Calculated properties

Q: What does r2SCAN on HSE06 geometries give for the C–Ti complex (C_{O}–Ti_{Hf}) in ferroelectric orthorhombic HfO2 (charge +1, spin 1/2, on the O site with 3 Hf at a mean 2.10 Å, about C1 symmetry, nucleus: Hf with 7 O at 2.04 to 2.42 Å, 3.23 Å from the atom with the most spin) (remark: hardly checked against measurements for such a metal; this charge is never the stable one; the electron may be partly the host's own; the isotropic part lacks core polarization)?
A: The isotropic ¹⁷⁷Hf hyperfine coupling a is 24.8 MHz and the axial ¹⁷⁷Hf hyperfine coupling b (A∥ = a + 2b) is 1.34 MHz.